Crystal, Theory, Remark, Thermochemical threshold energy at 0 K [eV]
gas-phase ion-pair formation e⁻ + SbCl2(SMe) → SbCl(SMe)⁺ + Cl⁻ + e⁻, PBE0-D3(BJ)//ωB97X-D3(BJ), not checked against measurements, 7.32